Computed values

Pd3 Pt1 (I4/mmm, #139), (100) surface plane, 3.9 Å slab by r²SCAN => mean nearest-neighbor separation 2.668 angstrom, extent of the slab's atomic coordinates along the surface normal 2.282 angstrom, shortest interatomic distance d_min 2.667 angstrom
chalcopyrite CuBSe₂, (110) surface plane, 5.6 Å slab by WC => E_vac − E_VBM 5.41 eV
S7 Sn2 Te1 W2 (P1, #1) by r2SCAN+rVV10 => v_L (polycrystal) 2.986 km/s, transverse sound velocity v_t of the polycrystalline aggregate 1.545 km/s, Debye temperature derived from elastic moduli 183.5 K
F6 Pd1 Ru1 (R-3, #148) by PBEsol+DMFT => maximum dynamically screened moment of a d shell in the paramagnetic state 1.874 μB, maximum instantaneous local moment of a d shell 2.084 μB
Pt1 Rh3 (P6₃/mmc, #194), (0001) surface plane, 6.6 Å slab by LDA (remark: doubtful: it includes the strain energy of another functional's geometry) => E_surf 2.35 J m-2
Mn4 Mo1 V1 (F-43m, #216) by r²SCAN => near-Fermi-level density of states (DOS, window half-width ≈ 0.4 eV) 1.319 states/eV per atom
Cd1 Mg2 Se4 Zn1 (I-42m, #121), I_Se center, substituted fraction x = 1/16 by BLYP (remark: doubtful: it includes the strain energy of another functional's geometry) => energy of substitution 1.68 eV
Ga4 In1 P1 Sb4 (R3m, #160), (11-20) surface plane, 6.4 Å slab by r²SCAN => E_vac − E_VBM 4.96 eV
Ag1 Au1 Ba2 Sb2 (P-6m2, #187) by r²SCAN => near-Fermi-level density of states (DOS, window half-width ≈ 0.4 eV) 0.076 states/eV per atom
Cd2 Se1 Te3 Zn2 (P-4m2, #115), Bi_Te center (next to 4 Cd), substituted fraction x = 1/12 by AM05 (remark: doubtful) => net μ_spin per cell 0.295 μB, max. atomic spin moment m_s 0.079 μB
VSnS4 (P2/c), sheet, 1 layer by HISS (remark: doubtful: this k-mesh is coarse for a metal) => CBM depth below vacuum 5.73 eV
Li2HgSiSe4 (I-42m) by SevenNet-0 (machine-learned potential) => elastic stiffness c44 14.19 GPa, Poisson's ratio (Voigt–Reuss–Hill average) 0.324, v_L (polycrystal) 3.067 km/s, transverse sound velocity v_t of the polycrystalline aggregate 1.565 km/s, Debye temperature derived from elastic moduli 178.7 K